First-principles data

Compound & System & Theory & Remark & Reaction energy at infinite separation of the adsorbed species [eV] \\
\hline
loss of H from the side group of cyclo[C(CH(CH₃)₂)CH(O)CHC(CH₂)CHCH]* to the surface, giving cyclo[C(C(CH₃)₂)CH(O)CHC(CH₂)CHCH]* + H*, on Ru(0001) & - & r2SCAN+rVV10//rev-vdW-DF2 & not checked against measurements & -0.10 \\
reaction PhEt* + O* → cyclo[C(CHCH3)CHCHCHCHCH]* + OH* on Mo(321) & PhEt: ethylbenzene & rev-vdW-DF2 & not checked against measurements & -0.16 \\